DFT results

We ran DFT (r2SCAN) on the InAs(100)/Y$_5$Sn$_3$ interface and found that its interfacial energy γ is -1.07 J/m2.